Simulation summary

[r2SCAN+rVV10] acetylacetone (enol) adsorbed on amorphous Ta2O5 with 4.7 OH per nm², coverage 0.79 per nm², intact (remark: one small patch, and a learned potential made the glass; the surface is metastable, as it has a lower form): d_min(H···O) for O-H···O hydrogen bonds donated by the surface = 1.72 Å, largest change in O-H bond length on adsorption = -0.021 Å
[r2SCAN+rVV10] N2H4 on a GaN(0001) slab with NH2 on three out of four top Ga atoms and NH3 on the others, intact molecule, surface coverage 0.95 nm^-2 (remark: the slab has an unscreened polarization field): d_min(H···N) of N-H···N hydrogen bonds, adsorbate H to acceptor = 2.37 Å, largest change in N-H bond length on adsorption = 0.006 Å, largest change in nitrogen-nitrogen bond length on adsorption = 0.000 Å